Task: estimate the r2SCAN result for Er₃Se₂Si (Immm).
Answer: formation energy -1.7 eV/atom

Q: What does HSE06 give for Ag2Mg29GeO32 (Cmmm)?
A: The calculated band gap is 3.5 eV.

Q: What does r2SCAN give for Ba2Ce(O2)4 (I-42m)?
A: The volume is 18 Å³/atom.

Task: estimate the r2SCAN result for the (112) surface plane of titanium nitride (Ti₅N₂) (C2/c).
Answer: surface energy 2.3 J/m2

Task: estimate the r2SCAN result for the Co-Al compound Co₅Al₃ (I4/mmm).
Answer: volume 11 Å³/atom

Q: What does r²SCAN+U give for palladium titanium oxide (PdTi₁₁O₂₄) (C222)?
A: The bulk modulus is 191 GPa.

Task: estimate the DD-RSH-CAM with spin-orbit coupling result for indium gallium aluminum arsenide (In₃Ga₄Al₅As₁₂) (I-4).
Answer: calculated band gap 1.7 eV

Task: estimate the band alignment in G0W0 (on r²SCAN's bands) result for the (110) surface plane of magnesium beryllium tin arsenide (MgBeSn₂As₄) (I-4) (remark: from the mean of two faces 0.4 eV apart; about 0.3 eV less on a face of like energy).
Answer: ionisation energy by G0W0 5.83 eV and electron affinity by G0W0 at the most stable face 4.41 eV

Q: What does r2SCAN give for silver platinum fluoride (AgPt₃F₁₈) (R-3)?
A: The shear modulus is 2 GPa and the Young's modulus is 6 GPa.

Q: What does r2SCAN give for C₃TeV₄ (P6₃/mmc)?
A: The net magnetic moment is 0.2 μB/atom.

Task: estimate the r²SCAN+rVV10 result for K3Mn2H2F5 (Immm).
Answer: density-of-states mass of the electrons 4.17 mₑ, density-of-states mass of the holes 7.42 mₑ, electrons' least distance to the next band, among the states near their edge 0.00 eV, electron mass in the lightest direction 3.47 mₑ, electron mass in the heaviest direction 12.98 mₑ and distance from the electrons' edge to the other spin's 0.00 eV

Task: estimate the PBEsol result for the (031) surface plane of titanium germanide (Ti₅Ge₄) (Pnma).
Answer: surface energy 2.0 J/m2